Calculated properties

Crystal, Symmetry, Case, Theory, Remark, Work function [eV], experiment
MgLa2Y, I-4m2, "(100) slab, 12.3 Å thick film", vdW-DF-cx, -, 2.20, -
Hf2TaNbGe2, Immm, "(001) surface, 22.0 Å film", rev-vdW-DF2, -, 3.52, -
Mg3Sc4Al, P4/mmm, "(110) slab, 7.4 Å thick film", DFT-PBEsol, -, 3.86, -
Ca4Mg3, R-3, "(11-20) surface, 14.9 Å film", DFT-r2SCAN, -, 2.84, -
tantalum mononitride (TaN), P-62m, "(10-10) slab, 12.0 Å thick film", DFT-r2SCAN, -, 4.58, "TaN (phase not stated): work function 4.3 eV (film, approximate, gate metal)"
Zr4N5, I4/m, "(100) slab, 3.6 Å thick film", DFT-HSE06, doubtful, 2.02, -
MgTaPt2, P4/mmm, "(110) slab, 8.1 Å thick film", DFT-PBEsol, -, 4.56, -
Zr5In, Cmmm, "(100) slab, 4.4 Å thick film", DFT-HSE06, -, 3.51, -
Ti2PtNi2, P4/mbm, "(100) slab, 10.1 Å thick film", HISS, -, 3.98, -
SrTl3, -, "(111) film, about 8 Å thick", DFT-HSE06, -, 3.21, -
TiCo2Se3, P21/m, "2D sheet, layer count 1", GAM, -, 4.73, -
Mn2Ge, P63/mmc, "(10-10) surface, 10.7 Å film", DFT-HSE06, doubtful, 4.16, -
ordered W0.5Mo0.5Ru3, P-3m1, "(0001) slab, 8.6 Å thick film", DFT-PBEsol, -, 4.87, -
TaNi2Te2, Pnma, "2D sheet, layer count 1", HSE06+D3(BJ), doubtful, 4.53, -
MoFe4, I4/mmm, "(001) surface, 14.5 Å film", TASK, doubtful, 3.29, -
Ba3Au4Cu2, C2/m, "(001) surface, 8.7 Å film", SOGGA, -, 2.90, -
NbPt3, Pmmn, "(100) slab, 6.8 Å thick film", DFT (LDA), -, 5.42, -
Ca2Ir2In, -, "thin (100)-oriented layer, film thickness ~10 Å, plane indexed on the ordered lattice, Sr replacing the outermost Ca atoms", DFT-HSE06, -, 2.49, -
TaRu3Al2, P4/mmm, "(110) slab, 6.5 Å thick film", rVV10, -, 4.93, -
Ba2In3Bi2, C2/m, "(100) slab, 11.5 Å thick film", optB88-vdW, -, 3.46, -
Mg2NiSi, P63/mmc, "(11-20) slab, 10.2 Å thick film", HISS, -, 4.13, -
SnPtO4, Cmmm, "(010) slab, 9.9 Å thick film", DFT-PBEsol, doubtful, 6.03, -
La3As2S, P-3m1, "(10-10) slab, 11.1 Å thick film", DFT-HSE06, -, 3.40, -
Au3Ag8, -, "(100) film, about 9 Å thick ({510} on the underlying cubic axes), with Zn for the outermost Ag", DFT-r2SCAN, -, 4.25, -
Ag8Ge, I4/mmm, "(100) slab, 4.3 Å thick film", r²SCAN+SOC, -, 4.08, -
Pd5Zn4Al, P4/mmm, "(110) slab, 8.8 Å thick film", optB88-vdW, -, 4.57, -
BiTeS2O, P4/nmm, "(101) slab, 11.3 Å thick film", DFT (LDA), -, 4.82, -
Ta10Nb, -, "thin (001)-oriented layer, roughly 7 Å in thickness, corresponding to a {510} face of the cubic parent", DFT-PBEsol, -, 3.89, -
WMo2O6, P42/mnm, "(100) slab, 7.4 Å thick film", DFT-PBEsol, -, 6.08, -
HfGe2BiO8, -, "(100) film, about 10 Å thick", DFT-PBEsol, -, 6.81, -
ScCuGe, P-62m, "(10-10) slab, 16.7 Å thick film", HISS, -, 3.02, -
Ti2NbAl5, I4/mmm, "(100) slab, 5.9 Å thick film", DFT-HSE06, -, 4.43, -